{"formula": "Pd2AgZn", "sg": "I4/mmm, no. 139", "xc": "DFT-r2SCAN", "magnetization M [Bohr magnetons per atom]": 0.00}